Computed values

We ran r²SCAN on a Ga DB (As_2O back-bonded) near Al2O3/In0.5Ga0.5As(001) with cation termination (0.5 Å into the In0.5Ga0.5As from interface 1, the upper cation-terminated (001) face of In0.5Ga0.5As against Al2O3, total charge 0, reaction: Ga• + H2O → Ga-OH + H) (remark: one path at one site in one model; the released atom ends up bonded, not free; the reactants have a lower arrangement; not checked against measurements) and found that its relative energy of the initial state (zero: separated neutral dangling bond and H2O gas molecule) is -0.52 eV.
We ran rev-vdW-DF2 on the band of the bend of OH bonded to Si (the lower in wavenumber of 2 such; one mode per cell) at the reacting site after the step O-H* + SiMe3(NMe2) → O-SiMe2(NMe2)* + CH4 on amorphous SiO2 surface carrying 4.1 × 10¹⁴ OH/cm² (1.5 nm² cell) (remark: not checked against measurements; one small patch, and a learned potential made the glass; the product may have lower forms) and found that its absolute IR intensity A per cell (E-field perpendicular to the surface) is 8.2 km/mol.
When YIr3B2 (P6/mmm) (r2SCAN structure) is calculated with PBEsol + Boltzmann transport with a constant mean free path (remark: the same calculation in r2SCAN missed its lab check; so anisotropic that a polycrystal's value can lie far from the mean), the single-band carrier concentration at 295 K from the absolute value of the mean RH is 5.08 ×10²² cm⁻³ and the Hall mobility μH at 295 K per nanometer of mean free path is 0.804 cm² V⁻¹ s⁻¹.
When ZrSi2-type hafnium disilicide (r2SCAN structure, axes c < a < b) is calculated with HSE, the G/A (ballistic) across (001) is 0.409 ×10¹⁵ S/m², the G/A (ballistic) across (100) is 0.358 ×10¹⁵ S/m², the G/A (ballistic) across (010) is 0.217 ×10¹⁵ S/m², the G/A (ballistic) across (110) is 0.353 ×10¹⁵ S/m², the G/A (ballistic) across (101) is 0.380 ×10¹⁵ S/m² and the G/A (ballistic) across (011) is 0.402 ×10¹⁵ S/m².
We ran LAK on YCu4Al8 (I4/mmm) (r2SCAN structure) and found that its mean Fermi velocity vF is 7.20 ×10⁵ m/s.
When magnesium- and silicon-codoped wurtzite Al0.67Sc0.33N, with 8.33% and 8.33% of cation sites occupied, respectively (stress-free, one quasi-random Al24Sc16Si4Mg4N48 cell, single domain) is calculated with r²SCAN+rVV10 (remark: this method missed its lab check), the piezoelectric strain coefficient d33 is 26.8 pm/V, the piezoelectric strain coefficient d31 is -9.5 pm/V, the piezoelectric strain coefficient d15 is -2.6 pm/V and the d33,f piezo coefficient of a clamped thin film (c-axis direction) is 13.76 pm/V.
When the elementary step Mo(PF2)2(PF3)3* + * → Mo(PF2)2(PF3)2* + PF3* on Mo(110) is calculated with harmonic transition-state theory on RPBE//rev-vdW-DF2 (remark: the barrier may be too low, as DFT didn't follow the whole path), the log10 of the reverse rate constant in s⁻¹ at 300 °C, per site at unit coverages is 1.1.
We ran LAK on r²SCAN geometries on an O atom (bonded to 2 In, 1 Ga and 1 Zn; 3.56 Å from the defect) at an O vacancy (charge +2; the missing O was bonded to 3 In and 1 Ga; nearest metals In at 1.7 Å, Ga at 2.5 Å, In at 2.5 Å, In at 2.6 Å and Zn at 3.0 Å) in a-InGaZnO4 (low density, 5.53 g/cc) (remark: such values missed their lab check; a learned potential made the glass; includes a lasting rearrangement of the glass) and found that its nuclear quadrupole coupling constant C_Q of ¹⁷O is 1.80 MHz.
When a C atom (in C4H10Ga; bonded to 2 H, C and Ga) of reacted GaEt3 (split into C4H10Ga (on Si and Ti) and C2H5 (on Si and Ti)) on pristine (001) facet of C54-type TiSi2 (coverage 0.64 per nm²) is calculated with PBEsol ΔSCF on r²SCAN+rVV10 geometries (remark: not checked against measurements; the thin slab distorts; the surface is metastable, as it has a lower form; other products may be lower), the core-level C 1s binding-energy shift (relative to C bonded to 2 H, C and Ga in gaseous GaEt3, after adding the adsorbate-free surface's work function) is -1.14 eV.
When a free pair of neutral calcium and platinum atoms (lowest electronic state found, relative to the separate atoms) is calculated with scalar-relativistic CCSD(T) (remark: not checked against measurements; lacks spin-orbit coupling, which matters here), the interatomic potential at 1 Å is 146.2 eV, the interatomic potential at 1.1 Å is 91.27 eV, the interatomic potential at 1.2 Å is 56.93 eV, the interatomic potential at 1.3 Å is 34.98 eV, the interatomic potential at 1.4 Å is 20.89 eV and the interatomic potential at 1.5 Å is 11.87 eV.
We ran ωB97M-V with measured sublimation enthalpies and rev-vdW-DF2's formation energy of the solid on the reaction Pt(MeCp)(CH3)3(g) + 1/3 Si3H8(g) → PtSi(s) + cyclo[C(CH2)CHCHCHCH](g) + 3/2 C2H4(g) + 10/3 H2(g) (remark: this method missed its lab check) and found that its ΔrH(298 K) is -0.71 eV.
We ran LAK on r²SCAN geometries on a Ga atom (neighbours O at 1.88, 1.92, 1.93 and 1.96 Å; nearest metal Ga at 2.87 Å; 1.7 Å from the defect) at an O vacancy (charge +1; the missing O was bonded to 2 Ga and 1 Zn; nearest metals Ga at 1.7 Å, Ga at 1.7 Å, Zn at 2.6 Å, Ga at 3.3 Å and Zn at 3.5 Å) in amorphous In-Ga-Zn oxide (In:Ga:Zn = 1:3:2) (remark: a learned potential made the glass; this form is never the stable one in HSE06) and found that its l = 0 component of the spin population in the atom's PAW augmentation sphere is 0.015 electrons, its p-projected spin density integrated over the atomic PAW sphere is 0.017 electrons and its l = 2 spin population in the atom's PAW augmentation sphere is 0.011 electrons.
We ran DFT-LDA on perovskite BaTiO3 with 3 Ca for Ba in 8 formula units (one quasi-random cell, stress-free, space group Pmm2, pseudocubic axes a ≤ b ≤ c) (remark: the same calculation in r2SCAN+rVV10 missed its lab check; the perovskite cell's tilts and polarity may come from its cation order; the cell is polar, so this may be a frozen ferroelectric's response) and found that its frequency of the a-polarised soft phonon is 100 cm⁻¹, its soft-mode wavenumber along b is 86 cm⁻¹, its polar soft-mode frequency ωSM along c is 174 cm⁻¹, its soft-mode share of the a-axis lattice permittivity is 0.19, its proportion of the ionic dielectric response along b arising from the soft phonon is 0.38 and its fractional soft-mode contribution to ε_ion along c is 0.35.
When the gas-phase reaction ZnBr2 + H2O → ZnBr(OH) + HBr is calculated with ωB97M(2)//PBE0-D3(BJ) (remark: not checked against measurements), the ΔH_rxn at 298 K is 102.2 kJ mol⁻¹.
We ran HSE06 ΔSCF on r²SCAN+rVV10 geometries on a surface O atom (bonded to 3 Hf; 4.7 Å below the adsorbate-free surface's top heavy atom; one of 3 alike) beside intact adsorbed aniline on fluorinated (-111) facet of m-HfO2 (θ_F = 18.3 nm⁻²) (coverage 0.76 per nm²) (remark: its lab check passed, but had no case like this; the surface is metastable, as it has a lower form; a bond of the surface opens) and found that its O 1s core ionization energy (relative to the vacuum level of the surface with no adsorbate, calibrated using one experimental peak) is 537.47 eV and its O 1s CLS relative to the substrate component is -0.47 eV.
We ran PBE0-D3(BJ)/SMD//B3LYP-D4 with 12 explicit outer waters on the reaction [Si(OH)4] + C2H6O2 ⇌ [Si(C2H5O2)(OH)3] + H2O in aqueous solution (ligand, in any protonation state: ethylene glycol) (remark: not checked against measurements, and ωB97M-V/SMD's mean absolute error on binding constants is 1.8 log units) and found that its log Keq at 25 °C is -1.9.
We ran B2GP-PLYP-D3(BJ)//ωB97X-D3(BJ) on the gas-phase dissociation GaCl3(SMe2) → GaCl3 + Me2S (remark: not checked against measurements) and found that its 0 K bond dissociation energy is 1.24 eV.
When SiH4 adsorbed on silicon (100) surface, 2×1 dimer reconstruction, with one hydrogen atom on each dimer atom (1.18 nm² cell) is calculated with ωB97M-V//r²SCAN+rVV10 (remark: not checked against measurements), the adsorption energy for molecular (undissociated) adsorption, negative if favorable is -0.26 eV.
When the As_C defect in diamond (carbon) (charge 0, spin 1/2, about C3v symmetry, nucleus: C with 4 C at 1.53 to 1.55 Å, 4.38 Å from the atom with the most spin, mean of 3 alike) is calculated with r²SCAN on HSE06 geometries (remark: the cell is far too small for this state), the spin density integrated over the atom's Voronoi cell is 0.008 electrons.
We ran RPBE ΔSCF on r²SCAN+rVV10 geometries on an Al atom (bonded to 2 C, and to 2 Ru of the surface) of intact adsorbed AlHMe2 on pristine RuAl (110) facet (coverage 1.00 per nm²) (remark: its lab check passed, but had no case like this; partly dissociated, with a bond stretched by over 18%; its calibration, in a metal, may not carry over; at best metastable, as a reacted form is lower) and found that its Al 2p3/2 core-level binding energy (CLBE, Fermi-level reference, aligned to one measured peak) is 71.88 eV.
When electron-impact dissociative attachment of CoFCl gas forming CoCl and F⁻ is calculated with r²SCAN-D4//ωB97X-D3(BJ) (remark: not checked against measurements), the thermochemical threshold at 0 K is 1.78 eV.
We ran HSE on the Al_Si defect in beta-trisilicon tetranitride (charge -1) (remark: its small supercell probably lowers the symmetry) and found that its Al-N bond length (4 nearest N atoms) is 1.83 Å and its harmonic aluminum–nitrogen stretch constant for the 4 closest nitrogen atoms is 12.7 eV/Å².
When the Ru_i defect in ferroelectric lithium metatantalate is calculated with DD-RSH-CAM (remark: a lower state may be missing; less sure for a partly filled d or f shell; this method missed its lab check), the transition level ε(2+/0) measured from the VBM is 5.59 eV and the transition level ε(2+/0) measured down from the CBM is 1.03 eV.
We ran transition-state theory on CCSD(T)//PBE0-D3(BJ) on the gas-phase reaction Hf(iPr)4 → HfH(iPr)3 + propene (remark: not checked against measurements; the saddle lies below the separated products) and found that its log10 of the high-pressure-limit rate constant in s⁻¹ at 200 °C is -0.1, its log10 of the high-pressure-limit rate constant in s⁻¹ at 300 °C is 2.1 and its log10 of the high-pressure-limit rate constant in s⁻¹ at 400 °C is 3.7.
We ran harmonic transition-state theory on RPBE//rev-vdW-DF2 on the reaction CH2CH* → CH2C* + H* on Si-terminated ZrSi2(021) (axes c < a < b) and found that its log10 of the rate constant of the forward reaction in s⁻¹ at 200 °C is 3.4, its log10 of the rate constant of the forward reaction in s⁻¹ at 300 °C is 5.1, its log10 of the rate constant of the forward reaction in s⁻¹ at 400 °C is 6.3 and its log10 of the reverse rate constant in s⁻¹ at 300 °C, per site at unit coverages is 7.8.
When Nb2Se (C2/m) (r2SCAN structure, axes b < c < a) is calculated with r²SCAN+SOC + Boltzmann transport with a constant relaxation time (remark: the same calculation in r2SCAN missed its lab check on Hall coefficients for a constant mean free path), the ordinary ⟨RH⟩ (295 K, B → 0, orientation average) is -5.93 ×10⁻¹⁰ m³/C.
We ran rev-vdW-DF2 on SiClI(ads) → SiCl(ads) + I(ads) on CoSi(100) with mixed Co/Si termination (remark: this method missed its lab check) and found that its activation energy from the adsorbed reactant is 0.21 eV.
We ran ωB97M-V//ωB97X-D3(BJ) on the gas-phase dissociation HfF3Cl → HfF2Cl + F (remark: not checked against measurements) and found that its 0 K bond dissociation energy is 6.91 eV.
When an O atom (bonded to 1 In and 2 Ga at 1.86 to 2.16 Å) in amorphous In-Ga-O with In:Ga = 1:1 (defect-free, quenched sample 1) is calculated with HSE06 on r²SCAN geometries (remark: such values missed their lab check; a learned potential made the glass; the sign means little, as η is near 1), the nuclear quadrupole coupling constant C_Q of ¹⁷O is 3.88 MHz.
When the etch step *NbF + *F → NbF2(g) (the Nb is an adatom, and takes F from the terrace) on Nb(110) with 3.3×10¹⁴ F/cm² on its terrace (1.23 nm² cell) is calculated with r²SCAN+rVV10 (remark: the open-shell product is less sure), the ΔZPE of reaction with the products at infinite separation is -0.05 eV.
We ran CCSD(T)//ωB97X-D3(BJ) on the Ru(CO)3⁺ + H + 2e⁻ channel in electron ionization of gaseous RuH(CO)3 (remark: not checked against measurements) and found that its thermochemical threshold at 0 K is 10.07 eV.
We ran LAK on r²SCAN geometries on an O atom (bonded to 4 In; 2.85 Å from the defect) at an O vacancy (charge 0; the missing O was bonded to 3 In; nearest metals In at 1.7 Å, In at 1.8 Å, In at 2.2 Å, In at 3.2 Å and Ga at 3.6 Å) in amorphous In-Ga-Zn oxide (In:Ga:Zn = 3:1:1) (remark: such values missed their lab check; a learned potential made the glass) and found that its nuclear quadrupole coupling constant C_Q of ¹⁷O is 1.82 MHz.